Simulation summary

With HISS, we obtain for Sc3N2 (R-3m) an electronic density of states near the Fermi level (within about 0.2 eV) of 0.494 states/eV per atom.

Calculations on Ni3S2 (nickel subsulphide) (No. 155) with r2SCAN meta-GGA yield an electronic density of states near the Fermi level (within about 0.2 eV) of 0.397 states/eV per atom, an intraband plasma frequency ω_p (isotropic average) of 3.182 eV, a Drude plasma frequency for light polarized in the basal plane of 3.157 eV, a c-axis Drude plasma frequency of 3.231 eV, a direction-averaged ρλ of 18.35 10⁻¹⁶ Ω m² and a product of resistivity and electron mean free path in the ab plane of 18.71 10⁻¹⁶ Ω m².

Calculations on MnFeInGa (Pmmm) with HSE06 hybrid DFT yield an electronic density of states near the Fermi level (within about 0.2 eV) of 0.278 states/eV per atom, a spin polarization near the Fermi level of 2.64 % and a highest spin moment of any atom of 4.201 μB.

With N12, we obtain for Hg2MgO3 (No. 71) an electronic density of states near the Fermi level (within about 0.2 eV) of 0.181 states/eV per atom.

Calculations on NbPt (No. 38) (+0.5% [001] uniaxial strain) with r2SCAN+SOC yield an electronic density of states near the Fermi level (within about 0.2 eV) of 0.879 states/eV per atom.

Calculations on O6TiV3 (No. 146) with SOGGA yield an electronic density of states near the Fermi level (within about 0.2 eV) of 0.491 states/eV per atom, a spin polarization near the Fermi level of 50.91 % and a highest spin moment of any atom of 1.353 μB.

With HSE06 hybrid DFT, we obtain for MoPt5 (Cmmm) (on the lattice of FePt5) an electronic density of states near the Fermi level (within about 0.2 eV) of 0.721 states/eV per atom.

Calculations on Ta4GaC2As (P-6m2) (on the lattice of Ta4SnC2As) with DFT-LDA yield an electronic density of states near the Fermi level (within about 0.2 eV) of 0.337 states/eV per atom.